reaction Ru(Me-amd)2* + O* → Ru(Me-amd)* + CH3NC(CH3)(O)NCH3* on Ru(10-15), Me-amd: N,N'-dimethylacetamidinate by rev-vdW-DF2 (remark: this method missed its lab check; the saddle is only one stage's, and another may be higher; the barrier may be too low, as DFT didn't follow the whole path; the barrier may be far too high, as the path may not begin at the reactant's lowest pose; DFT didn't follow the whole path) => ΔE‡ from the separately adsorbed reactants 2.10 eV